Calculated properties

compound, case, functional, remark, ΔE‡ for a neighboring Ru atom hopping into the vacancy [eV]
Ru-site vacancy in a-Ru50Ta50, avg. over sites, RPBE on r2SCAN geometries, not checked against measurements; a learned potential made the glass; only 2 sites gave a value; sites were chosen for an easy hop of the host's atom, 0.62
Ru-site vacancy in a-Ru50Zr50, avg. over sites, PBEsol on r2SCAN geometries, not checked against measurements; a learned potential made the glass; sites were chosen for an easy hop of the host's atom, 1.02
Ru-site vacancy in a-Ru37Ta37N26, avg. over sites, PBEsol on r2SCAN geometries, not checked against measurements; a learned potential made the glass; only 2 sites gave a value; sites were chosen for an easy hop of the host's atom, 1.39